First-principles data

- Y2BiSb [R-3m]: r2SCAN+rVV10 absorptive part of the interband relative permittivity at 3 eV 13, absorptive part of the interband relative permittivity at 5 eV 9.1
- Ti4AlC2P [P-6m2]: DFT-r2SCAN absorptive part of the interband relative permittivity at 0.5 eV 31, absorptive part of the interband relative permittivity at 0.75 eV 20, absorptive part of the interband relative permittivity at 1 eV 17, absorptive part of the interband relative permittivity at 1.25 eV 20, absorptive part of the interband relative permittivity at 1.5 eV 21, absorptive part of the interband relative permittivity at 2 eV 17
- VPdAu [I4mm]: DFT-r2SCAN absorptive part of the interband relative permittivity at 3 eV 17, absorptive part of the interband relative permittivity at 5 eV 6.3
- Y2ScRuGa3Ge2 [Amm2]: DFT-r2SCAN absorptive part of the interband relative permittivity at 3 eV 23, absorptive part of the interband relative permittivity at 5 eV 10
- MgRh3Ga2 [P6/mmm]: DFT-r2SCAN absorptive part of the interband relative permittivity at 0.5 eV 51, absorptive part of the interband relative permittivity at 0.75 eV 61, absorptive part of the interband relative permittivity at 1 eV 40, absorptive part of the interband relative permittivity at 1.25 eV 38, absorptive part of the interband relative permittivity at 1.5 eV 23, absorptive part of the interband relative permittivity at 2 eV 14
- HfZrPd [I4mm]: DFT-r2SCAN absorptive part of the interband relative permittivity at 0.5 eV 29, absorptive part of the interband relative permittivity at 0.75 eV 35, absorptive part of the interband relative permittivity at 1 eV 36, absorptive part of the interband relative permittivity at 1.25 eV 28, absorptive part of the interband relative permittivity at 1.5 eV 26, absorptive part of the interband relative permittivity at 2 eV 31
- Ni3Cu2Ge [Cmmm]: DFT-r2SCAN absorptive part of the interband relative permittivity at 3 eV 10, absorptive part of the interband relative permittivity at 5 eV 8.0
- LaY2Ni2 [C2/c]: DFT-r2SCAN absorptive part of the interband relative permittivity at 0.5 eV 63, absorptive part of the interband relative permittivity at 0.75 eV 48, absorptive part of the interband relative permittivity at 1 eV 33, absorptive part of the interband relative permittivity at 1.25 eV 29, absorptive part of the interband relative permittivity at 1.5 eV 25, absorptive part of the interband relative permittivity at 2 eV 20
- SrCuAu4Ga2 [R-3m]: DFT-r2SCAN absorptive part of the interband relative permittivity at 0.5 eV 55, absorptive part of the interband relative permittivity at 0.75 eV 31, absorptive part of the interband relative permittivity at 1 eV 30, absorptive part of the interband relative permittivity at 1.25 eV 24, absorptive part of the interband relative permittivity at 1.5 eV 20, absorptive part of the interband relative permittivity at 2 eV 17
- Ca2MgRh4Ga3 [P-4m2]: DFT-r2SCAN absorptive part of the interband relative permittivity at 3 eV 10, absorptive part of the interband relative permittivity at 5 eV 3.7
- YRhCu [P-6m2]: DFT-r2SCAN absorptive part of the interband relative permittivity at 0.5 eV 30, absorptive part of the interband relative permittivity at 0.75 eV 28, absorptive part of the interband relative permittivity at 1 eV 37, absorptive part of the interband relative permittivity at 1.25 eV 23, absorptive part of the interband relative permittivity at 1.5 eV 21, absorptive part of the interband relative permittivity at 2 eV 26
- YMg11 [I4_1/amd]: DFT-r2SCAN absorptive part of the interband relative permittivity at 3 eV 5.7, absorptive part of the interband relative permittivity at 5 eV 0.89